- reaction MoH2Cp2* → MoH2(Cp)* + (Cp)* on Mo(111): r2SCAN+rVV10//rev-vdW-DF2 (remark: the same calculation in rev-vdW-DF2 missed its lab check; the barrier may be far too high, as the path may not begin at the reactant's lowest pose; it probably has a faster way to split; no saddle, as the path falls straight to the products) energy of the proposed path's top relative to the gas-phase reactant -4.42 eV